Simulation summary

reaction in water in which HO2⁻ retains its O–O bond while cleaving the Hf–O bond of a Hf(OH)3-OHf(OH)3 cluster used to model HfO2, 3 further explicit waters, etchant at 1 mol/L, a path on which the metal first binds the new group
functional: ωB97M-V/SMD//B3LYP-D4
remark: this method missed its lab check; includes the metal's uptake of water; the metal may hold too few waters; forms with a further bridge, which can be much lower, were left out
relative electronic energy of the third intermediate, uncleaved bond and a newly bound group other than H2O on the metal, referenced to the infinitely separated reactants: -238.1 kJ/mol
electronic energy of the fourth transition state (Hf–O bond breaking) with respect to the isolated reactants: -186.4 kJ/mol
ΔE_el(separated reactants → product complex): -193.3 kJ/mol

Si–Si bond rupture in aqueous medium with HF2⁻ as the etching species (silicon represented by the cluster SiF3–Si(OH)3), 3 further explicit waters, etchant at 1 mol/L, associative path
functional: ωB97M-V/SMD//B3LYP-D4
remark: this method missed its lab check
electronic energy of INT3 with respect to the isolated reactants, scissile bond broken and a new group attached to the central atom: -61.6 kJ/mol
E(TS4) − E(separated reactants), 2 H transfers: -36.8 kJ/mol
ΔE_el(separated reactants → product complex): -276.7 kJ/mol

aqueous cleavage of the Si-N bond of the silicon oxynitride cluster model Si(OSiH3)2(NH2)-NHSiH3 by F⁻ with NH4⁺, 3 further explicit waters, etchant at 1 mol/L, its parts already together, associative path
functional: ωB97M-V/SMD//B3LYP-D4
remark: this method missed its lab check
electronic energy of INT3 (adduct) relative to the separated reactants: -55.9 kJ/mol
ΔE_el(TS4, H transfer) vs. separated reactants: -46.2 kJ/mol
relative electronic energy of intermediate 4 (adduct, separated reactants = 0): -67.3 kJ/mol
hydrogen-transfer TS5 electronic energy relative to separated reactants: -53.4 kJ/mol
electronic energy change from the separated reactants to the fifth intermediate (an adduct): -95.6 kJ/mol
TS6 electronic energy relative to separated reactants (Si-N bond breaking): -71.3 kJ/mol

SiF3-NHSi(OH)3 + H2O reaction in aqueous solution (Si–N cleavage, silicon nitride cluster model), 3 further explicit waters, in pure water, associative path
functional: ωB97M-V/SMD//B3LYP-D4
remark: this method missed its lab check
electronic energy of INT3 (adduct) relative to the separated reactants: -83.8 kJ/mol
ΔE_el(separated reactants → product complex): -121.7 kJ/mol

the aqueous cleavage of the Si-O bond of SiF3-OSi(OH)3 (a cluster model of SiO2) by water, 6 further explicit waters, in pure water, associative path
functional: ωB97M-V/SMD//B3LYP-D4
remark: this method missed its lab check
electronic energy of INT3 (adduct) relative to the separated reactants: -52.5 kJ/mol
ΔE_el(separated reactants → product complex): -60.8 kJ/mol

the aqueous cleavage of the Si-N bond of SiF3-NHSiH3 (a cluster model of silicon nitride) by OH⁻, 6 further explicit waters, etchant at 1 mol/L, associative path
functional: ωB97M-V/SMD//B3LYP-D4
remark: this method missed its lab check
electronic energy of INT3 (adduct) relative to the separated reactants: -161.9 kJ/mol
electronic energy of the fourth transition state (Si–N bond breaking) with respect to the isolated reactants: -139.7 kJ/mol
ΔE_el(separated reactants → product complex): -170.8 kJ/mol